Calculated properties

crystal; space group; case; functional; remark; ionization energy [eV]
Cs3AuO; P63/mmc; (10-10) surface, 13.4 Å film; PBEsol; -; 3.2
In2Sb4Se4Te5; Cm; 2D slab, 2L; rVV10; doubtful; 5.2
indium(I) sulfide; P31m; (10-10) face, thickness t = 17.1 Å; LDA; -; 4.4
Mg2AgAlS4; I-42m; (100) face, thickness t = 8.5 Å; PBEsol+D3(BJ); -; 6.0
LiLa2NbO6; P21/c; (010) face, thickness t = 8.6 Å; PBEsol; -; 5.5
MgC2; P42/mnm; (100) surface, 15.7 Å film; HISS; -; 7.6
InAl2Sb3; Imm2; (010) face, thickness t = 13.3 Å; PBEsol; -; 4.7
TiSn3S8; P2/m; 2D slab, 2L; HSE06+D3; -; 7.1
Na2InGaSe4; I-4; (100) surface, 10.1 Å film; r2SCAN; -; 5.6
GaAl4P2As3; I-4m2; (100) face, thickness t = 4.0 Å; r2SCAN+rVV10; -; 5.9
HfSSe; C2/c; 2D slab, thickness 1 layer; rMS-RPBEl; -; 5.9
GeSbTe3; R-3; 2D slab, 2L; HISS; -; 5.2
Rb2TeCl2Br4; I4/m; (101) face, thickness t = 6.1 Å; HSEsol+SOC; -; 6.6
orthorhombic silver indium selenide; -; (100) face, thickness t = 7.3 Å; optB88-vdW; -; 5.9
Ca2MgO3; Immm; (001) face, thickness t = 9.8 Å; PBEsol; -; 3.4
titanium monosulfide; I41md; (110) face, thickness t = 11.3 Å; HSE06; -; 3.3